{"compound": "ZrVS2Se2", "space_group": "P-6m2", "method": "r2SCAN+D3(BJ)", "E_f [eV per atom]": -1.1}